Task: estimate the LDA result for In2Te3 in P3m1 (remark: doubtful: it includes the strain energy of another functional's geometry).
Answer: energy relative to the F-43m phase 169.5 meV/atom